[rev-vdW-DF2//r²SCAN+rVV10] α-cristobalite SiO2(101) with 4.9 single Si-OH groups per nm², reaction O-AlMe2* + NH3 → O-AlMe(NH2)* + CH4 (co-reactant's ligand exchange; following O-H* + AlMe3 → O-AlMe2* + CH4; the grafted Al is bonded to one O and one OH of the surface), surface supercell of 1.63 nm² (remark: r2SCAN+rVV10 missed its lab check on barriers): surface reaction barrier from the adsorbed reactant, E_act = 0.83 eV, ΔE‡ measured from the infinitely separated reactants = -0.14 eV, activation energy of the reverse reaction starting from the adsorbed products = 0.45 eV